First-principles data

- cubic Cu (space group Fm-3m, no. 225), Mo-P complex formed by replacing two Cu atoms with one Mo and one P, 108 atoms in the defect-free supercell: r2SCAN meta-GGA (remark: not checked against measurements; only an order of magnitude, with no vibrational entropy) common logarithm of the equilibrium pair formation constant at 100 °C (pairs over the product of unbound solutes, each normalised per host atom, at infinite dilution) 7.0, common logarithm of the equilibrium pair formation constant at 400 °C (pairs over the product of unbound solutes, each normalised per host atom, at infinite dilution) 4.4